{"formula": "Li1 O4 Rh1 Ti1", "sg": "Imma", "xc": "r2SCAN+rVV10", "net magnetization [μB/atom]": 0.0}
{"formula": "SnF2", "sg": "Ama2", "xc": "r²SCAN", "net magnetization [μB/atom]": 0.0}
{"formula": "Rb2O2", "sg": "P-62m", "xc": "r2SCAN+rVV10", "net magnetization [μB/atom]": 0.0}
{"formula": "I2 O5", "sg": "Cmc2_1", "xc": "r2SCAN+D4", "net magnetization [μB/atom]": 0.0}